elemental silicon-I, Te–vacancy pair (TeSi–VSi), charge +1, spin 1/2, about Cs symmetry, nucleus: Te with 3 Si at 2.59 to 2.60 Å, part of the defect, 3.74 Å from the atom with the most spin; HSE06 (remark: the isotropic part lacks core polarization; in a test radical the isotropic part was over 25% off the all-electron value); principal ¹²⁵Te hyperfine value (smallest in size): -114 MHz; principal ¹²⁵Te hyperfine value (middle in size): -131 MHz; principal ¹²⁵Te hyperfine value (largest in size): -139 MHz